Computed values

Q: What does HSE06 on r2SCAN geometries give for a Zn atom (bonded to 4 O; 3.71 Å from the defect) at interstitial H (charge -1; as H on metal; nearest metals In at 1.9 Å, In at 2.0 Å, Zn at 3.3 Å, Zn at 3.3 Å and Ga at 3.3 Å) in non-crystalline InGaZnO₄ (remark: such values missed their lab check; a learned potential made the glass; usually not the lowest form at this charge)?
A: The quadrupole coupling C_Q of ⁶⁷Zn is -21.6 MHz.

Task: estimate the LAK on r2SCAN geometries result for a Zn atom (bonded to 4 O; 3.69 Å from the defect) at interstitial H (charge -1; as a hydroxyl; nearest metals In at 2.3 Å, Zn at 2.4 Å, Zn at 2.6 Å, In at 2.7 Å and Zn at 2.7 Å) in amorphous In-Zn oxide (In:Zn = 1:3) (remark: such values missed their lab check; a learned potential made the glass; it may ionize in a larger cell; metals trap two of the electrons, and in HSE06 such forms are almost never as stable as charge +1).
Answer: quadrupole coupling C_Q of ⁶⁷Zn 18.4 MHz

Q: What does HSE06 on r2SCAN geometries give for a Zn atom (bonded to 3 O and 1 H; to 4 O without the defect; 1.72 Å from the defect) at an O vacancy holding two H (charge 0; as two H on metals; the missing O was bonded to 1 Ga and 3 Zn; nearest metals Zn at 2.0 Å, Zn at 2.1 Å, Ga at 2.6 Å, Zn at 2.8 Å and Zn at 3.3 Å) in amorphous In-Ga-Zn-O (In:Ga:Zn = 1:3:6) (remark: such values missed their lab check; a learned potential made the glass)?
A: The quadrupole coupling C_Q of ⁶⁷Zn is -20.0 MHz.

Task: estimate the r2SCAN with semicore states result for a Zn atom (bonded to 4 O at 1.92 to 2.09 Å) in amorphous In-Ga-Zn-O (In:Ga:Zn = 3:1:2) (pristine, quenched model 5) (remark: such values missed their lab check; a learned potential made the glass).
Answer: quadrupole coupling C_Q of ⁶⁷Zn -23.3 MHz

Task: estimate the LAK on r2SCAN geometries result for a Zn atom (bonded to 4 O; 3.60 Å from the defect) (the lower in coupling of 2 such) at an O vacancy (charge +2; the missing O was bonded to 2 In and 1 Zn; nearest metals In at 2.2 Å, In at 2.5 Å, Zn at 2.7 Å, Ga at 3.4 Å and Ga at 3.5 Å) in amorphous In-Ga-Zn oxide (In:Ga:Zn = 1:3:2) (remark: such values missed their lab check; a learned potential made the glass; includes a lasting rearrangement of the glass).
Answer: quadrupole coupling C_Q of ⁶⁷Zn 21.0 MHz

Q: What does LAK on r2SCAN geometries give for a Zn atom (bonded to 4 O; 3.60 Å from the defect) at an O vacancy (charge 0; the missing O was bonded to 1 In and 2 Ga; nearest metals Ga at 1.4 Å, Ga at 1.7 Å, In at 2.3 Å, Ga at 3.5 Å and Zn at 3.6 Å) in amorphous In-Ga-Zn-O (In:Ga:Zn = 2:3:1) (remark: such values missed their lab check; a learned potential made the glass)?
A: The quadrupole coupling C_Q of ⁶⁷Zn is 19.4 MHz.

Task: estimate the r2SCAN result for a Zn atom (bonded to 4 O; 3.10 Å from the defect) at interstitial H (charge -1; as a hydroxyl; nearest metals Ga at 2.5 Å, In at 2.7 Å, Ga at 2.8 Å, In at 3.0 Å and Zn at 3.1 Å) in amorphous In-Ga-Zn oxide (In:Ga:Zn = 1:1:2) (remark: such values missed their lab check; a learned potential made the glass; the structure isn't a minimum in HSE06; metals trap two of the electrons, and in HSE06 such forms are almost never as stable as charge +1; includes a lasting rearrangement of the glass).
Answer: quadrupole coupling C_Q of ⁶⁷Zn 34.7 MHz and field-gradient asymmetry η 0.39

Q: What does HSE06 on r2SCAN geometries give for a Zn atom (bonded to 5 O; to 4 O without the defect; 3.02 Å from the defect) at an O vacancy (charge +2; the missing O was bonded to 2 In and 2 Zn; nearest metals Zn at 2.0 Å, Zn at 2.4 Å, In at 2.4 Å, In at 2.7 Å and Zn at 3.0 Å) in amorphous In-Ga-Zn oxide (In:Ga:Zn = 5:1:6) (remark: such values missed their lab check; a learned potential made the glass; the sign means little, as η is near 1)?
A: The quadrupole coupling C_Q of ⁶⁷Zn is -25.6 MHz.

Q: What does LAK on r2SCAN geometries give for a Zn atom (bonded to 4 O; 2.78 Å from the defect) at interstitial H (charge -1; as H on metal; nearest metals Zn at 1.6 Å, Zn at 1.7 Å, Zn at 2.2 Å, Zn at 2.8 Å and Zn at 3.2 Å) in gallium zinc oxide (amorphous, 1 Ga per 5 Zn) (remark: such values missed their lab check; a learned potential made the glass; usually not the lowest form at this charge; includes a lasting rearrangement of the glass; the sign means little, as η is near 1)?
A: The quadrupole coupling C_Q of ⁶⁷Zn is 21.5 MHz.

Q: What does HSE06 on r2SCAN geometries give for a Zn atom (bonded to 4 O; to 3 O without the defect; 3.88 Å from the defect) at an O vacancy holding one H (charge +1; as H on metal; the missing O was bonded to 4 Zn; nearest metals Zn at 2.0 Å, Zn at 2.0 Å, Zn at 2.0 Å, Zn at 3.0 Å and Zn at 3.4 Å) in amorphous In-Ga-Zn-O (In:Ga:Zn = 1:1:4) (remark: such values missed their lab check; a learned potential made the glass)?
A: The quadrupole coupling C_Q of ⁶⁷Zn is 34.9 MHz.